We ran DFT (r2SCAN) on Si on Hf's site next to a vacancy of Hf in HfO2 (Pca21) (charge -4, C1 symmetry, atom: the defect's Si, with 4 O and 1 Hf as neighbours) and found that its on-site force constant along the stiffest axis (all other atoms fixed) is 59.9 eV/Å², its on-site force constant along the intermediate principal axis (all other atoms fixed) is 37.3 eV/Å² and its on-site IFC (softest axis, other atoms fixed) is 24.8 eV/Å². We ran DFT (r2SCAN) on the (B<sub>Ga</sub>–H<sub>i</sub>) defect complex in cubic gallium(III) arsenide (charge -1, C3v symmetry, atom: the defect's B, with 1 H and 3 As as neighbours) and found that its on-site force constant along the stiffest axis (all other atoms fixed) is 23.9 eV/Å², its on-site force constant along the intermediate principal axis (all other atoms fixed) is 11.3 eV/Å² and its on-site IFC (softest axis, other atoms fixed) is 11.3 eV/Å².